| formula | symmetry | system | functional | remark | result |
|---|---|---|---|---|---|
| (1 1 0) FeCoSb₄ surface | P2/m, no. 10 | 11.2 Å film | DFT (PBEsol) | - | electron work function 4.58 eV |
| BeAg2I4 | I-42m | (101) surface, 5.6 Å film | DFT (r2SCAN) | - | specific surface energy 0.10 J m-2 |
| Ba₂Pt₆GeAs | R-3m, no. 166 | - | DFT (PBEsol) | - | N(E) within ~0.2 eV of E_F 0.424 states/eV per atom; arithmetic mean of the Voigt and Reuss shear moduli 30.55 GPa; modulus of elasticity (Hill average) 84.55 GPa; elastic constant C11 184.3 GPa; elastic constant C12 96.57 GPa; elastic constant C13 93.54 GPa |
| LiAgMn2TiSe6 | P312 | - | MS1 | - | N(E) within ~0.4 eV of E_F 0.319 states/eV per atom; near-E_F spin polarization 91.02 %; maximum local spin moment 4.196 μ_B |
| CsRbAgSb | P2₁/m, no. 11 | neutral Sb vacancy, 32-atom cell | DD-r2SCANH | doubtful | M_tot per cell 1 μ_B |
| GaAl5P4As2 | P3m1 | neutral Ga-on-P antisite (site 1 of 4), 36-atom cell | BEEF-vdW | doubtful: the moment doesn't fit the electron count, so bands are partly filled on this k-mesh | calculated maximum gap around the Fermi energy 0.655 eV; calculated gap between the highest occupied and lowest unoccupied levels 0.000 eV |
| PrAsO4 | I41/a | - | rMS-RPBEl | - | magnetic moment 0.33 μB per atom |
| Zr₃O | R-3c, no. 167 | S-for-O substitution, 1 in 8 | DFT (PBEsol) | - | N(E) within ~0.4 eV of E_F 0.645 states/eV per atom |